- hexagonal zinc silicon nitride in No. 187: PBE+D3(BJ) density of states at the Fermi level 0.267 states/eV per atom, mean Fermi velocity 5.273 10⁵ m/s
- cubic Nb3Si in No. 223, on the lattice of Mo3Si: PBEsol density of states at the Fermi level 1.116 states/eV per atom
- Ti2Fe4SnC in P4/mmm, -1.2% biaxial strain in the (100) plane: PBE density of states at the Fermi level 0.142 states/eV per atom
- cubic lutetium monoselenide in No. 216: PBE density of states at the Fermi level 0.514 states/eV per atom, mean Fermi velocity 6.012 10⁵ m/s
- tetragonal BaSnO2S in No. 123, at 2.5 GPa: PBE density of states at the Fermi level 0.127 states/eV per atom
- cubic Ta2MoHg in No. 225, at 12 GPa: PBEsol (remark: doubtful) density of states at the Fermi level 0.263 states/eV per atom, mean Fermi velocity 2.483 10⁵ m/s
- orthorhombic AuCoSn2 in No. 44: PBEsol density of states at the Fermi level 0.526 states/eV per atom
- tetragonal BaNi2As2 in No. 139, +1% uniaxial strain along [001]: PBE density of states at the Fermi level 0.778 states/eV per atom, energy relative to the unstrained cell 0.219 meV/atom, uniaxial stress, positive in tension 0.341 GPa
- orthorhombic W2AlNi in No. 25, at 8 GPa: r²SCAN+rVV10 density of states at the Fermi level 0.925 states/eV per atom, mean Fermi velocity 2.704 10⁵ m/s
- γ'-MoC in P63/mmc: PBE (remark: doubtful) density of states at the Fermi level 0.347 states/eV per atom
- trigonal HfWN2 in No. 164: PBE density of states at the Fermi level 0.182 states/eV per atom, mean Fermi velocity 4.160 10⁵ m/s
- monoclinic MgP2TiSe6 in No. 5: rev-vdW-DF2 (remark: not the ground state) density of states at the Fermi level 0.578 states/eV per atom, spin polarisation near the Fermi level 64.70 %, largest spin moment on one atom 0.720 μB
- PtPd3 in P-6m2, at 2 GPa: optB88-vdW (remark: doubtful) density of states at the Fermi level 2.133 states/eV per atom
- tetragonal CsIn4Se3 in No. 123: LDA density of states at the Fermi level 0.401 states/eV per atom
- monoclinic MgP2TiTe6 in No. 5: r²SCAN+D3(BJ) (remark: not the ground state) density of states at the Fermi level 0.591 states/eV per atom, spin polarisation near the Fermi level 51.14 %, largest spin moment on one atom 0.883 μB
- NiAg in R-3m, +1% biaxial strain in the (11-20) plane: PBE density of states at the Fermi level 1.037 states/eV per atom, mean Fermi velocity 3.226 10⁵ m/s, energy relative to the unstrained cell 1.864 meV/atom, mean in-plane stress, positive in tension 2.199 GPa
- NbPt2Se3S3, 2D form: PBE+D3(BJ) density of states at the Fermi level 0.359 states/eV per atom
- orthorhombic Mn2GaAl in No. 47: r2SCAN density of states at the Fermi level 0.479 states/eV per atom, mean Fermi velocity 4.886 10⁵ m/s, spin polarisation near the Fermi level -38.74 %, largest spin moment on one atom 2.811 μB
- MnWCoNi in Fmmm, +1.5% biaxial strain in the (001) plane: optB86b-vdW density of states at the Fermi level 1.288 states/eV per atom
- orthorhombic MnCoPtNi in No. 47: PW91 density of states at the Fermi level 0.928 states/eV per atom, mean Fermi velocity 2.998 10⁵ m/s, spin polarisation near the Fermi level 39.36 %, largest spin moment on one atom 2.780 μB
- tetragonal CdGeS2 in No. 140: optB88-vdW density of states at the Fermi level 0.394 states/eV per atom
- orthorhombic Ni2Ag3Cu2Ga in No. 47, at 12 GPa: PBE density of states at the Fermi level 0.273 states/eV per atom
- rhombohedral LiVSe2 in No. 166: PBEsol density of states at the Fermi level 1.482 states/eV per atom, mean Fermi velocity 0.856 10⁵ m/s, spin polarisation near the Fermi level 100 %, largest spin moment on one atom 1.841 μB
- orthorhombic Fe5Co3Ni2 in No. 65: PBEsol density of states at the Fermi level 1.089 states/eV per atom, spin polarisation near the Fermi level -73.41 %, largest spin moment on one atom 2.733 μB